## AuMnSb (P4/nmm)
LDA results
magnetic moment per atom: 0.00 Bohr magnetons per atom

## BaZn2PAs (P3m1)
MACE-MPA-0 (machine-learned potential) results
lowest zone-center optical phonon frequency (negative if imaginary): 69.65 cm^-1

## WTa₄C₅ (I4/m), uniaxially strained by +1.5% along [001]
PBEsol results
density of states within about 0.2 eV of the Fermi energy: 0.357 states/eV per atom

## LaLi₄Rb (P6/mmm), uniaxial [0001] strain of -3%, laterally clamped
MACE-MPA-0 (machine-learned potential) results
remark: doubtful: it relaxed to a cell whose proportions differ from the given one's by over 8%; without LO-TO splitting
highest Γ-point phonon frequency: 265 cm^-1